Calculated properties

[r²SCAN] La-Yb compound LaYb in Pm-3m, No. 221: density = 7.09 g/cm³, cohesive energy = 2.99 eV/atom, states at Fermi level = 1.403 per eV per atom
[r²SCAN] La3ZnBr3 (lanthanum zinc bromide) in Pm-3m, No. 221: density = 5.20 g/cm³, energy above competing phases = -41 meV/atom, cohesive energy = 3.95 eV/atom, states at Fermi level = 0.24 per eV per atom
[r²SCAN] RhCd2 in P4/mmm: density = 8.76 g/cm³, energy above competing phases = -6 meV/atom, cohesive energy = 2.72 eV/atom, states at Fermi level = 0.30 per eV per atom
[r2SCAN+rVV10] Hg3CdSe (mercury cadmium selenide) in P4/nmm, No. 129: density = 9.44 g/cm³, energy above competing phases = 141 meV/atom, cohesive energy = 1.40 eV/atom, states at Fermi level = 0.18 per eV per atom
[PBE] TaRhPt2 in Pmmn: density = 18.04 g/cm³, energy above competing phases = -18 meV/atom, cohesive energy = 6.93 eV/atom, states at Fermi level = 0.36 per eV per atom
[r²SCAN] BaB2C5 in C2, No. 5: density = 3.46 g/cm³, energy above competing phases = 46 meV/atom, cohesive energy = 6.79 eV/atom
[PBEsol] AcNiSi3 (actinium nickel silicide) in I-4m2, No. 119: density = 6.98 g/cm³, states at Fermi level = 0.28 per eV per atom
[r2SCAN+rVV10] ferroelectric lithium metatantalate: density = 7.53 g/cm³, energy above competing phases = -38 meV/atom, cohesive energy = 6.68 eV/atom [experiment: density 7.43 g/cm³]
[r²SCAN] KAg6BiO8 (potassium silver bismuth oxide) in Pm-3, No. 200: density = 7.63 g/cm³, energy above competing phases = 6 meV/atom, cohesive energy = 3.19 eV/atom, states at Fermi level = 0.40 per eV per atom
[r²SCAN] Li2La3O6 in Fmmm: density = 6.15 g/cm³, energy above competing phases = 79 meV/atom, cohesive energy = 5.90 eV/atom, states at Fermi level = 0.09 per eV per atom
[r²SCAN] PbSiTeO6 in P312, No. 149: density = 6.47 g/cm³, energy above competing phases = 35 meV/atom, cohesive energy = 4.75 eV/atom
[r²SCAN] Ti3SnC2 (titanium tin carbide) in R3m, No. 160: density = 5.97 g/cm³, energy above competing phases = 18 meV/atom, cohesive energy = 6.30 eV/atom, states at Fermi level = 0.27 per eV per atom [experiment: Ti3SnC2 (P63/mmc): density 5.95 g/cm³ (theoretical density from lattice parameters)]
[r2SCAN+rVV10] Hg3SnF6 (mercury tin fluoride) in P-1, No. 2: density = 8.08 g/cm³, cohesive energy = 3.06 eV/atom
[r²SCAN] LiSrAuSnP in P3m1, No. 156: density = 5.97 g/cm³, energy above competing phases = 235 meV/atom, cohesive energy = 3.26 eV/atom, states at Fermi level = 0.52 per eV per atom
[r2SCAN+U] NiF in Cmmm: density = 5.79 g/cm³, energy above competing phases = 733 meV/atom
[r2SCAN+U+rVV10] rhombohedral lanthanum orthochromite: density = 6.81 g/cm³, energy above competing phases = -141 meV/atom [experiment: LaCrO3 (perovskite, Pnma): density 6.74 g/cm³]